binary-encounter-Bethe (BEB) theory on Hartree-Fock orbitals with an ωB97M-V threshold predicts that gaseous AlF3(CO) (name: carbonyltrifluoroaluminium) (remark: not checked against measurements; its ionization threshold is unsure) has an electron-impact ionization rate coefficient (Maxwellian electrons, kT = 2 eV) of 1e-17 m³/s, an electron-impact ionization rate coefficient (Maxwellian electrons, kT = 3 eV) of 2.1e-16 m³/s, an electron-impact ionization rate coefficient (Maxwellian electrons, kT = 5 eV) of 2.9e-15 m³/s and an electron-impact ionization rate coefficient (Maxwellian electrons, kT = 10 eV) of 2.7e-14 m³/s. r2SCAN+rVV10 predicts that a surface O atom (bonded to Si, and to In of the adsorbate; 0.5 Å below the adsorbate-free surface's top heavy atom) beside the adsorbed product of the step In-O-H* + Hf(NMe2)4 → In-O-Hf(NMe2)3* + HNMe2 (earlier: InMe3 binds at O-H and loses Me as CH4, then H2O replaces the grafted group's Me with OH, releasing CH4 (twice)) on α-cristobalite SiO2(101) with 4.9 Q³ silanols/nm² (coverage = 0.61/nm2) (remark: the product may have lower forms) has a bond length O-Si of 1.58 Å and a bond length O-In (to the adsorbate) of 2.00 Å. HSE06 + one-dimensional multiphonon theory gives Co_Si in 4H-SiC [P6_3mc] (at the h site of Si, total magnetic moment 0 μ_B for q = +1 and 1 μ_B for q = 0) (remark: a lower electronic state was found; other routes probably dominate; such values missed their lab check badly, and real capture can be far faster) a direct multiphonon capture cross-section at 300 K (hole capture at charge 0) of 2.8e-19 cm², a direct multiphonon capture cross-section at 150 K (hole capture at charge 0) of 3.3e-19 cm², a direct multiphonon capture cross-section at 450 K (hole capture at charge 0) of 2.8e-19 cm², a direct multiphonon capture coefficient at 300 K (hole capture at charge 0) of 2.5e-12 cm³/s and an activation energy of the capture cross-section near 300 K (hole capture at charge 0) of 0.00 eV. DFT-PBEsol gives CrB-type VB (remark: not checked against measurements) a Fermi surface area summed over both spins of 24.0 Å⁻², a mean Fermi velocity of 4.56 ×10⁵ m/s and a density of states at the Fermi level of 0.303 states/(eV atom). r2SCAN with a full core hole gives an O atom (neighbours Ga at 1.90 Å (which has 4 O), Zn at 1.99 Å (4 O), Zn at 2.19 Å (5 O), In at 2.25 Å (6 O)) in a-InGaZnO4 model prepared by cooling at 3 K/ps (quenched sample no. 2, free of defects, convolved with a 1 eV broadening function, energies calibrated on the observed peak of ZnO) (remark: not checked against measurements; a learned potential made the glass) a peak cross-section of the O K-edge absorption (1st of 2 peaks) of 1.07 Mb and a peak cross-section of the O K-edge absorption (2nd of 2 peaks) of 1.07 Mb. hybrid DFT (HSE06) predicts that fluorine adatom on a free-standing trigonal-prismatic (2H) MoS2 monolayer (remark: not checked against measurements) has a formation energy when neutral (from F2 gas) of -0.25 eV. ωB97X-D3(BJ) gives gaseous CdF2 (name: cadmium difluoride) a Cd-F distance (center to ligand) of 1.928 Å and a F-Cd-F angle of 180 degrees. DFT (r2SCAN) gives interstitial C impurity at a Σ17 asymmetric high-angle grain boundary in bcc Mo (61.9°, (1 -5 5)/(-7 -1 1)) (site ranked 27 of 64 by stability with a machine-learned interatomic potential (1 = most stable), 0.71 solute atoms/nm²) a shortest C-Mo distance of 2.04 Å, a Bader charge of the C solute of -1.39 e and a Voronoi volume of the C solute of 11.8 Å³.